First-principles data

According to r2SCAN+rVV10, isolated Ca atom on a suspended pristine 1T-ZrS₂ monolayer (as adsorbed) (remark: the spin state depends on the k-mesh) has a Hirshfeld moment on Ca of 0.02 μ_B and a net spin magnetization of 2 μ_B.